First-principles data

crystal, symmetry, system, functional, remark, net spin moment [Bohr magnetons per atom]
Ca1 Mn2 O3, Cmmm, cell parameters taken from CaCu2O3, BEEF-vdW, -, 1.12
Co5 Cr1, Cmmm, -, optB88-vdW, doubtful, 0.53